[r²SCAN] Cl grain boundary diffusion along the Σ9 (114)[11̄0] symmetric tilt boundary in fcc Rh (remark: this method missed its lab check; may depend on the cell's width): activation energy in the easiest direction minus the bulk value = -0.97 eV, Qgb,min − Q_bulk + E_seg = -1.92 eV